S-substituted reconstructed clean monoclinic HfO2(001), with 2.8 S per nm² on O sites, recoil ejection of S from the surface, kick along the outward normal to the S atom, which has 2 S-Hf bonds to the surface and is outermost, 1.06 nm² cell at 0 K, one trajectory after a recoil of 8.662 eV; r²SCAN molecular dynamics; magnetic moment within the S's atomic spheres (at 92.17 fs) 0.94 μB